Calculated properties

| compound | case | method | remark | internuclear distance of the fluorine-chlorine bond [Å] | z − z(top heavy atom of the adsorbate-free surface) [Å] |
|---|---|---|---|---|---|
| bare amorphous InGaZnO4 | F atom (in ClF2; bonded to Cl) of reacted ClF3 (split into ClF2 (on In and O) and F (on Zn)), coverage 0.86 per nm² | r2SCAN+rVV10 | one small patch, and a learned potential made the glass; other products may be lower | 1.68 | 1.5 |